Cd4S2SeTe (space group Amm2) by vdW-DF-C09 => Voigt–Reuss–Hill shear modulus 10.79 GPa, VRH-averaged elastic modulus E 30.52 GPa, ν_VRH 0.414, polycrystalline P-wave velocity 3.683 km/s, transverse sound velocity vt of the polycrystalline aggregate 1.410 km/s
C2CoSc (space group Amm2, orthorhombic) by PET-OMAD-S (machine-learned potential) => Voigt–Reuss–Hill shear modulus 106.5 GPa, VRH-averaged elastic modulus E 269.5 GPa, ν_VRH 0.266, polycrystalline P-wave velocity 7.980 km/s, transverse sound velocity vt of the polycrystalline aggregate 4.509 km/s, θD^el 689.9 K
As2Li2RbSc (space group P-3m1, trigonal) by MACE-MPA-0 (machine-learned potential) => Voigt–Reuss–Hill shear modulus 19.93 GPa, VRH-averaged elastic modulus E 50.07 GPa, C11 81.18 GPa, C12 28.70 GPa, C13 17.86 GPa, C33 39.76 GPa
Mg4SnS3Se2 (space group Imm2) by PET-OMAD-S (machine-learned potential) => Voigt–Reuss–Hill shear modulus 39.71 GPa, VRH-averaged elastic modulus E 98.96 GPa, ν_VRH 0.246, polycrystalline P-wave velocity 5.475 km/s, transverse sound velocity vt of the polycrystalline aggregate 3.178 km/s, θD^el 387.8 K